Calculated properties

According to PET-MAD-S 1.6 (machine-learned potential), a neutral Ag interstitial in NiAuAgIn2 [P3m1] (30-atom cell, from the pure elements) (remark: doubtful: the cell, or its vacuum, may be too small for this result) has an E_f of 0.00 eV.
At the GGA-PBEsol level, ZrGeO4 [I41/amd] shows an E_f of -2.62 eV per atom.
According to PET-OMat-S (machine-learned potential), In6Ga4As3P3Sb4 [C222, No. 21] has a V/N of 28.8 Å³ per atom.
At the GGA-PBEsol level, the Mo3GeSi5 (010) surface [Imm2, No. 44] (thickness t = 4.8 Å) shows a surface energy of 2.94 J/m².
According to GGA-PBEsol, SrRuAlO6 [P312] has an elastic constant C13 of 60.04 GPa, an elastic constant C33 of 110.8 GPa, an elastic constant C44 of 38.93 GPa, a highest spin moment of any atom of 0.481 μB, a Hill-averaged Poisson ratio of 0.325 and a polycrystalline longitudinal sound velocity of 5.868 km s⁻¹.
At the HSE06 hybrid DFT level, the Ta2PtPd4 (100) surface [C2/m, No. 12] (thickness t = 4.4 Å) (remark: doubtful: it includes the strain energy of another functional's geometry) shows a surface energy of 2.13 J/m².
According to OFR2, Nb4Mn4Ru4Al3Ga [P-43m] (remark: doubtful: it includes the strain energy of another functional's geometry) has a mixing energy relative to NbMnRuGa and NbMnRuAl in the F-43m structure of -1.077 meV atom⁻¹.
At the GGA-PBEsol level, Gd2Pd6In [P-3m1, No. 164] shows a V/N of 18.5 Å³ per atom.
At the DFT-LDA level, the YScAgCu (110) surface [F-43m, No. 216] (thickness t = 7.2 Å) (remark: doubtful: it includes the strain energy of another functional's geometry) shows a surface energy of 1.48 J/m².
According to DFT-LDA, the P_Te defect in Zr7Te [Fm-3m, No. 225] (1 out of 4) (remark: doubtful: it includes the strain energy of another functional's geometry) has an energy of substitution of -0.10 eV.
At the r2SCAN meta-GGA level, BaNiSn [P213, No. 198] shows an E_f of -0.49 eV per atom.
According to r2SCAN meta-GGA, the V_B× defect in neptunium diboride [P6/mmm, No. 191] (24-atom supercell) has a density of electronic states g(E) within roughly 0.4 eV on either side of the Fermi level of 0.738 states/eV per atom, a total spin moment per cell of 0.000 μB and a highest spin moment of any atom of 3.093 μB.